Simulation summary

| Compound | Symmetry | Method | Nearest neighbours (Re–O) [Å] | Nearest neighbours (Mn–O) [Å] | Nearest neighbours (Ba–O) [Å] |
|---|---|---|---|---|---|
| Ba2MnReO6 | Fm-3m | r²SCAN | 1.92 | 2.16 | 2.89 |